Calculated properties

With DFT-r2SCAN, we obtain for Rh3Pd2Ga3 in Immm, No. 71 a unscreened plasma energy of free electrons of 4.01 eV, a least unscreened plasma energy over polarisations of 3.56 eV, a lowest plasmon of 18.92 eV, a plasmonic quality −ε1/ε2 at 633 nm of 0.24, a sunlight absorbed by an opaque piece of 39 % and a daylight through a 10 nm film of 25 %.
With DFT-r2SCAN, we obtain for Nb2W in I4/mmm an electrons per atom (filled shells, Nb 4d) of 4.2, a band centre from the Fermi level (filled shells, Nb 4d) of -1.88 eV, an electrons per atom (filled shells, W 5d) of 4.9 and a band centre from the Fermi level (filled shells, W 5d) of -1.97 eV.